Calculated properties

Compound  Case  Method  Remark  Result
clean W(110)  C atom (bonded to 3 H and N; one of 6 alike) of intact adsorbed SiH(NMe2)3, 0.88 nm⁻² coverage  r2SCAN ΔSCF on r2SCAN+rVV10 geometries  its lab check passed, but had no case like this; at best metastable, as a reacted form is lower  binding energy of the C 1s photoemission line (zero at the Fermi level, calibrated using one measured line) 285.65 eV
bare AlN (10-10) substrate  C atom (in C9H24HfN3; bonded to 3 H and C; one of 3 alike) of reacted Hf(NEtMe)4 (split into C9H24HfN3 (on Al and N) and C3H8N (on Al)), 0.59 nm⁻² coverage  r2SCAN ΔSCF on r2SCAN+rVV10 geometries  its lab check passed, but had no case like this; other products may be lower  binding energy E_b of the carbon 1s level with respect to the vacuum level of the surface without adsorbates (calibrated to one measured line) 290.15 eV